{"compound": "Nb₂O₃Ta(100) surface", "space_group": "No. 123", "method": "r2SCAN", "surface energy γ [J/m^2]": 1.73}